| Crystal | Space group | Case | Method | Remark | Result |
|---|---|---|---|---|---|
| orthorhombic Ba$_{3}$B$_{2}$As$_{4}$ | P2$_{1}$2$_{1}$2$_{1}$, orthorhombic | +2% (010) biaxial strain | SevenNet-l3i5+D3(BJ) (machine-learned potential) | - | strain energy per atom 2.753 meV/atom; direction-averaged in-plane stress σ$_{ip}$ (positive for tension) 0.599 GPa |
| trigonal Al$_{2}$InGa$_{3}$As$_{6}$ | P31m, trigonal | (0001) plane strained biaxially by +1.6%, remaining dimensions unchanged | DFT (PBEsol) | - | strain energy per atom 6.049 meV/atom; direction-averaged in-plane stress σ$_{ip}$ (positive for tension) 2.482 GPa |
| Ca2Br3Cl | Pm | -1.2% uniaxial strain along [001] | r2SCAN meta-GGA | - | strain energy per atom 0.289 meV/atom; uniaxial tensile stress (negative in compression) -0.238 GPa |
| stannite copper zinc tin sulphide | - | uniaxial [001] strain of +1.6%, laterally clamped | MACE-MPA-0+D3(BJ) (machine-learned potential) | - | strain energy per atom 1.451 meV/atom; uniaxial tensile stress (negative in compression) 1.451 GPa |
| GeScSbTe4 | R3m | -1.6% biaxial strain in the (0001) plane | DFT-LDA | - | strain energy per atom 3.835 meV/atom; direction-averaged in-plane stress σ$_{ip}$ (positive for tension) -1.315 GPa |
| Sc2InN3 | Immm | -3% uniaxial strain along [010] | DFT (PBEsol) | doubtful: it includes the strain energy of another functional's geometry | strain energy per atom 2.369 meV/atom |
| moly disulfide | - | free-standing 2D crystal, strained -1.2% along both in-plane axes | DFT (PBE) | - | strain energy per atom 4.494 meV/atom; average in-plane stress (tensile positive) -2.088 N/m |
| PbO | - | sheet, +1% uniaxial strain along a shortest lattice vector | PET-OMat-S (machine-learned potential) | - | strain energy per atom 0.181 meV/atom; uniaxial stress (tension positive) 0.125 N/m |
| rhombohedral ordered In$_{0.75}$Al$_{0.25}$Sb | R3m, rhombohedral | +3% (0001) biaxial strain | PET-OMat-S (machine-learned potential) | - | strain energy per atom 15.89 meV/atom; direction-averaged in-plane stress σ$_{ip}$ (positive for tension) 2.284 GPa |
| tetragonal ordered Mn$_{3}$Sn$_{0.5}$Ge$_{0.5}$C | P4/mmm, tetragonal | uniaxial [001] strain of +1% | SevenNet-0 (machine-learned potential) | - | strain energy per atom 0.724 meV/atom; uniaxial tensile stress (negative in compression) 2.027 GPa |
| rhombohedral B$_{2}$NP | R3m, rhombohedral | -2% (0001) biaxial strain | PET-MAD-S 1.6 (machine-learned potential) | - | strain energy per atom 11.13 meV/atom; direction-averaged in-plane stress σ$_{ip}$ (positive for tension) -10.37 GPa |
| tetragonal MnCoPt | I4mm, tetragonal | (100) plane strained biaxially by +1.5%, remaining dimensions unchanged | SevenNet-0 (machine-learned potential) | - | strain energy per atom 7.425 meV/atom; direction-averaged in-plane stress σ$_{ip}$ (positive for tension) 5.805 GPa |
| ilmenite-type manganese metagermanate | R$\bar{3}$, rhombohedral | +2.4% (0001) biaxial strain | rigid-ion Morse (force field) | - | strain energy per atom 15.51 meV/atom; direction-averaged in-plane stress σ$_{ip}$ (positive for tension) 9.540 GPa |
| tetragonal zirconium orthogermanate | I$\bar{4}$m2, tetragonal | +4.5% (110) biaxial strain | r2SCAN meta-GGA | - | strain energy per atom 35.78 meV/atom; direction-averaged in-plane stress σ$_{ip}$ (positive for tension) 10.10 GPa |
| La2NiZnO6 | R-3 | -1.5% uniaxial strain along [0001] | DFT (PBEsol) | - | strain energy per atom 1.795 meV/atom; uniaxial tensile stress (negative in compression) -3.254 GPa |
| tetragonal Sc$_{2}$In$_{3}$GaN$_{6}$ | P4mm, tetragonal | uniaxial [001] strain of -2.4% | DFT (PBE) | - | strain energy per atom 4.651 meV/atom; uniaxial tensile stress (negative in compression) -5.184 GPa |